DFT results

Crystal  Symmetry  expt.  Theory  Remark  Result
lead zirconium oxide  P4mm  PbZrO3 (Pbam): electronic permittivity 4.8, refractive index 2.18 (at 589 nm, middle principal value)  DFT (r2SCAN)  -  mean high-frequency relative permittivity 5.552; isotropically averaged refractive index n(λ → ∞) 2.356; birefringence n_∥ − n_⊥ relative to the optic axis -0.062
Na2NbO6Ta  P4/m  -  DFT (PBEsol)  -  mean high-frequency relative permittivity 5.785
BaO6SrTiZr  F-43m  -  DFT (PBEsol)  -  mean high-frequency relative permittivity 5.508; isotropically averaged refractive index n(λ → ∞) 2.347; birefringence n_∥ − n_⊥ relative to the optic axis 0.000
CdMg3S2SeTe  Pmm2  -  DFT (PBEsol)  -  mean high-frequency relative permittivity 5.258; isotropically averaged refractive index n(λ → ∞) 2.293
CaGeHfO6Sr  F-43m  -  DFT (PBEsol)  -  mean high-frequency relative permittivity 4.311; isotropically averaged refractive index n(λ → ∞) 2.076; birefringence n_∥ − n_⊥ relative to the optic axis 0.000
cubic SrTiO3  Pm-3m  electronic permittivity 6.2 (square of refractive index)  DFT (PBE)  -  mean high-frequency relative permittivity 6.333
AlCu3In2O6  C2/m  -  DFT (PBEsol)  doubtful  mean high-frequency relative permittivity 5.497; isotropically averaged refractive index n(λ → ∞) 2.345
ordered Mg0.75Zn0.25O  Cmmm  -  DFT (PBEsol)  -  mean high-frequency relative permittivity 3.592; isotropically averaged refractive index n(λ → ∞) 1.895